Fe₃NiP₄ (space group Pm), +3% [100] uniaxial strain, lateral dimensions fixed
functional: PET-OMAD-S (machine-learned potential)
strain energy per atom: 11.20 meV atom⁻¹
applied uniaxial stress (σ > 0 for tension): 10.21 GPa

rutile GeO2 (space group P42/mnm), +2% uniaxial strain along [001], other dimensions held
functional: rigid-ion Morse (force field)
strain energy per atom: 6.413 meV atom⁻¹
applied uniaxial stress (σ > 0 for tension): 10.63 GPa

ordered Ta₀.₇₅Nb₀.₂₅C (space group C2/m), +0.8% [010] uniaxial strain
functional: PET-OMat-S (machine-learned potential)
strain energy per atom: 0.970 meV atom⁻¹
applied uniaxial stress (σ > 0 for tension): 3.280 GPa

ordered NaCl₀.₇₅Br₀.₂₅ (space group I4/mmm), (100) biaxial strain, ε∥ = +1.5%, ε⊥ = 0
functional: GGA-PBE
strain energy per atom: 1.193 meV atom⁻¹
mean in-plane stress (negative in compression): 0.779 GPa

SiGe (space group I-4m2), +1% uniaxial strain along [110]
functional: GFN1-xTB (tight binding)
strain energy per atom: 0.581 meV atom⁻¹
applied uniaxial stress (σ > 0 for tension): 0.822 GPa

PdNi₃Si₄ (space group Pm), +2% [001] uniaxial strain, lateral dimensions fixed
functional: GGA-PBEsol
strain energy per atom: 3.610 meV atom⁻¹
applied uniaxial stress (σ > 0 for tension): 4.524 GPa

ordered Hf₀.₇₅Zr₀.₂₅O₂ (space group Amm2), under biaxial strain of +0.75% in the (001) plane
functional: PET-OMat-S+D3(BJ) (machine-learned potential)
strain energy per atom: 2.225 meV atom⁻¹
mean in-plane stress (negative in compression): 4.239 GPa

YScInN₃ (space group I4mm), under biaxial strain of -2% in the (100) plane
functional: PET-OMAD-S (machine-learned potential)
strain energy per atom: 12.19 meV atom⁻¹
mean in-plane stress (negative in compression): -7.812 GPa

Hg₃In₂S₆ (space group P3m1), +3% [112̄0] uniaxial strain, lateral dimensions fixed
functional: vdW-DF2
strain energy per atom: 4.472 meV atom⁻¹
applied uniaxial stress (σ > 0 for tension): 1.629 GPa

Fe₂CoNiB₄ (space group Pm), under biaxial strain of -1% in the (100) plane
functional: MACE-MPA-0 (machine-learned potential)
strain energy per atom: 2.147 meV atom⁻¹
mean in-plane stress (negative in compression): -4.497 GPa

Bi₃SbSTe₅ (space group P1), +1.5% shear, axes [010] and [100]
functional: PBE+D3(BJ)
remark: doubtful: it relaxed to a cell whose proportions differ from the given one's by over 8%
strain energy per atom: 0.633 meV atom⁻¹
σ_shear: 0.419 GPa

GeTiO₄ (space group P3̄m1), +2.25% [112̄0] uniaxial strain
functional: MACE-MPA-0 (machine-learned potential)
strain energy per atom: 1.849 meV atom⁻¹
applied uniaxial stress (σ > 0 for tension): 1.147 GPa

fluorite-type TbH₂, (111) biaxial strain, ε∥ = -2.25%, ε⊥ = 0
functional: CHGNet 0.3.0 (machine-learned potential)
remark: not the ground state
strain energy per atom: 9.710 meV atom⁻¹
mean in-plane stress (negative in compression): -6.675 GPa

CuGaSTe (space group R3m), +2% [0001] uniaxial strain
functional: PET-MAD-S 1.6 (machine-learned potential)
strain energy per atom: 2.473 meV atom⁻¹
applied uniaxial stress (σ > 0 for tension): 1.669 GPa

SnPbSeTe (space group P21/m), +1.2% biaxial strain in the (100) plane
functional: GGA-PBEsol
remark: doubtful
strain energy per atom: 2.289 meV atom⁻¹

TiOsP (space group P6̄2m), under biaxial strain of -2% in the (101̄0) plane
functional: PET-OMat-S (machine-learned potential)
strain energy per atom: 14.97 meV atom⁻¹
mean in-plane stress (negative in compression): -8.827 GPa

hexagonal CsMgCl3 (space group P63/mmc), -0.75% uniaxial strain along [0001]
functional: PET-MAD-S 1.6 (machine-learned potential)
strain energy per atom: 0.321 meV atom⁻¹
applied uniaxial stress (σ > 0 for tension): -0.468 GPa

Li7NbO6 (space group R3), -1% biaxial strain in the (0001) plane
functional: PET-OMat-S (machine-learned potential)
strain energy per atom: 1.065 meV atom⁻¹
mean in-plane stress (negative in compression): -1.822 GPa

ordered W₀.₇₅Mo₀.₂₅O₃ (space group P4), +1% [001] uniaxial strain
functional: SevenNet-0 (machine-learned potential)
strain energy per atom: 0.731 meV atom⁻¹
applied uniaxial stress (σ > 0 for tension): 1.573 GPa

ordered Ba₀.₅Ca₀.₅Hf₀.₅Ti₀.₅O₃ (space group I4̄), under biaxial strain of -3% in the (001) plane
functional: PW91
remark: doubtful: it includes the strain energy of another functional's geometry
strain energy per atom: 54.49 meV atom⁻¹

Sc3InN4 (space group P21/m), +0.75% uniaxial strain along [100]
functional: SevenNet-l3i5+D3(BJ) (machine-learned potential)
strain energy per atom: 0.589 meV atom⁻¹
applied uniaxial stress (σ > 0 for tension): 2.161 GPa

BaAlBO₃F₂ (space group P6̄2c), -1.5% [0001] uniaxial strain
functional: GGA-PBEsol
strain energy per atom: 1.290 meV atom⁻¹
applied uniaxial stress (σ > 0 for tension): -1.345 GPa

SnSi₂Ge₃ (space group C222), under biaxial strain of +2% in the (001) plane
functional: GFN1-xTB (tight binding)
strain energy per atom: 5.783 meV atom⁻¹
mean in-plane stress (negative in compression): 1.859 GPa

zinc-blende GaN (space group F4̄3m), +2.25% [001] uniaxial strain
functional: MACE-MPA-0 (machine-learned potential)
strain energy per atom: 2.728 meV atom⁻¹
applied uniaxial stress (σ > 0 for tension): 3.490 GPa